{"formula": "C13H10CuN2O6", "sg": "P-1", "xc": "r2SCAN+rVV10", "energy above hull [meV/atom]": 223, "cohesive energy [eV/atom]": 5.20, "density [g/cm³]": 2.02}
{"formula": "K2LaPrO4", "sg": "P2/m", "xc": "HSE06 hybrid DFT", "remark": "4f levels left out", "computed band gap [eV]": 5.02}
{"formula": "CsCdHfF7", "sg": "Cmcm", "xc": "r2SCAN meta-GGA", "mean Bader basin volume (Cs) [Å³]": 34.5, "mean Bader basin volume (Cd) [Å³]": 13.9, "mean Bader basin volume (Hf) [Å³]": 9.4, "mean Bader basin volume (F) [Å³]": 15.2}
{"formula": "La9In2Ga", "sg": "P4/mmm", "xc": "r2SCAN meta-GGA", "mean Bader charge (La) [e]": 0.57, "mean Bader charge (In) [e]": -1.72, "mean Bader charge (Ga) [e]": -1.68}